DFT-PBE run on Pb6CdHgSe2Te6 (space group Imm2, no. 44) (remark: doubtful: it includes the strain energy of another functional's geometry) finished: mixing enthalpy with respect to Amm2 Pb3HgSeTe3 and Amm2 Pb3CdSeTe3 = -0.043 meV per atom